DFT results

| crystal | space group | case | functional | remark | result |
|---|---|---|---|---|---|
| HgKRbTe | F-43m, no. 216 | - | PBEsol | - | elastic constant C44 12.07 GPa; median optical transition energy 2.983 eV; Voigt-Reuss-Hill Poisson ratio ν_VRH 0.257; aggregate compressional wave velocity VP 2.360 km/s; aggregate shear-wave velocity VS 1.349 km/s; ΘD (elastic) 134.9 K |
| Cl6CsRe | R-3, no. 148 | - | PBEsol | - | elastic constant C13 5.45 GPa; elastic constant C33 25.31 GPa; elastic constant C44 3.87 GPa; max. atomic spin moment ms 1.248 μB; Voigt-Reuss-Hill Poisson ratio ν_VRH 0.308; aggregate compressional wave velocity VP 2.060 km/s |
| SrClBr | R-3m | +1% biaxial strain in the (11-20) plane | r²SCAN | - | unit-cell parameter c 25.56 Å; calculated density 3.561 g/cm³; mean nearest-neighbour distance 3.036 Å; shortest Cl–X distance (X in the first shell) 2.984 Å; longest Cl bond length in the first coordination shell 3.115 Å; ε⊥ (normal to the (11-20) plane) -1.051 % |
| CoRh3Si8 | Pm-3m | - | HSEsol | - | calculated band-gap energy 0.00 eV |
| BrGaI2 | Cm, no. 8 | - | rVV10 | - | formation energy from the elements -0.90 eV/atom |
| Au2NbV | P4/mmm, no. 123 | +1.5% biaxial strain parallel to (110) | r²SCAN | - | density of electronic states g(E) within roughly 0.2 eV on either side of the Fermi level 1.064 states/eV per atom; ⟨vF⟩ 3.463 10⁵ m/s; strain energy 4.375 meV per atom; direction-averaged in-plane stress σip (positive for tension) 3.450 GPa |
| Cs3RbNa2Sb2 | P3m1 | - | r²SCAN | - | formation energy from the elements -0.56 eV/atom |
| NV8 | Fm-3m, no. 225 | - | PBEsol | - | formation energy from the elements -0.17 eV/atom |
| LiNi7 | Fm-3m, no. 225 | fixed PtNi7 cell | HSE06 | - | total magnetic moment per atom 0.66 μ_B/atom |
| ordered TiIn0.5Al0.5 | I-4m2, no. 119 | - | PBEsol | - | elastic constant C13 50.72 GPa; elastic constant C33 216.7 GPa; elastic constant C44 57.85 GPa; directionally averaged bare plasma frequency 2.244 eV; ħω_p,ab 2.066 eV; c-axis unscreened plasma energy 2.562 eV |
| AlCCl4CuO | P-1, no. 2 | - | r2SCAN-L | doubtful: it includes the strain energy of another functional's geometry | formation energy from the elements -1.20 eV/atom |
| TiNiIn | P63/mmc | on the lattice of TiPtIn | PBEsol+SOC | - | density of electronic states g(E) within roughly 0.2 eV on either side of the Fermi level 0.870 states/eV per atom; max. atomic spin moment ms 0.000 μB |